Simulation summary

[r2SCAN meta-GGA] AuNiNb6 [Pm-3, no. 200], Co_Ni center, sublattice concentration 1/4: energy of substitution = 0.25 eV
[GGA-PBEsol] Cu2SnS3 [Cmc21], (100) surface, 11.4 Å film: surface energy σ = 0.30 J/m²
[r2SCAN+rVV10] Ni5GeS2 [I4/mmm, no. 139]: mean atomic volume = 13.3 Å3/atom
[PET-MAD-S 1.6 (machine-learned potential)] Rh2V3 [I4/mmm, no. 139]: Voigt–Reuss–Hill shear modulus = 70.20 GPa, Young's modulus E in the Hill approximation = 187.5 GPa, elastic stiffness c11 = 271.0 GPa, elastic stiffness c12 = 145.7 GPa, elastic stiffness c13 = 152.6 GPa, elastic stiffness c33 = 267.1 GPa
[HSE06 hybrid DFT] PtCo2Fe, (100) film, ≈7 Å thick, Fe → Cu substitution at the outermost Fe sites: average DOS within approximately ±0.2 eV of the Fermi level = 0.232 states/eV per atom, spin polarisation of the electronic states near the Fermi level = -16.48 %, max. atomic spin moment ms = 3.394 Bohr magnetons
[r2SCAN meta-GGA] La2Zr3Zn2, (11-20) film, about 8 Å thick (on the ordered crystal's own axes), with Y for the outermost La: calculated band gap = 0.00 eV
[HSE06 hybrid DFT] Ti2Hf2Pb4SeO11 [P1, no. 1], closely spaced dopants: a-axis lattice constant = 7.771 angstrom, lattice constant b = 9.258 angstrom, c = 10.13 angstrom, minimum Se–Se separation = 3.692 angstrom
[HSE06+D3(BJ)] ordered WS1.5Se0.5 [P1, no. 1], P_S center (site 2 of 3), sublattice concentration 1/18: calculated widest gap in the density of states around EF = 1.002 eV, calculated HOMO-LUMO gap = 0.000 eV
[r2SCAN meta-GGA] Nb2Ta [Cmmm, no. 65], neutral Ta_Nb center (next to 8 Nb), Ta-rich limit, 24-atom supercell: E_f = 0.03 eV
[GGA-PBEsol] RuNiCu8Al2 [P3m1], Au substituting for Ni, 1 in 4: energy of substitution = 0.43 eV
[r2SCAN meta-GGA] In3AlN4 [P3m1], Zn substituting for In (site 1 of 6), 1 in 18 (remark: doubtful): net spin magnetic moment per cell = 0.267 Bohr magnetons, max. atomic spin moment ms = 0.051 Bohr magnetons
[r2SCAN meta-GGA] AlAg3 [P-6m2, no. 187], (11-20)-oriented surface, 7.2 Å thin film: average DOS within approximately ±0.2 eV of the Fermi level = 0.267 states/eV per atom
[r2SCAN+D3(BJ)] Ga3AuRh [C2/m, no. 12]: heat of formation = -0.33 eV per atom
[DFT-LDA] YP5 [P21/m, no. 11], (001)-oriented surface, 5.2 Å thin film (remark: doubtful: it includes the strain energy of another functional's geometry): surface energy σ = 1.11 J/m²
[HSE12] MoSrO4 [Cmcm, no. 63], (100)-oriented surface, 3.8 Å thin film: conduction band minimum below the vacuum level = 2.15 eV
[HSE06 hybrid DFT] ZnNi6Ta [P4/mmm, no. 123]: average DOS within approximately ±0.4 eV of the Fermi level = 0.485 states/eV per atom